Computed values

According to RPBE on r²SCAN geometries, W migration by the vacancy mechanism in IrAl [Pm-3m] (on Ir's site, paired with a vacancy of Ir) (remark: the same calculation in r2SCAN missed its lab check; may not be converged with the cell's size; a structure wasn't relaxed in its final electronic state; an upper bound) has an activation energy of diffusion at a fixed vacancy concentration of 4.70 eV.